{"formula": "elpasolite Cl6Cs2LiLu", "xc": "SCAN", "calculated largest spacing between adjacent energy levels near the Fermi level [eV]": 5.796, "calculated E_LUMO − E_HOMO [eV]": 5.796}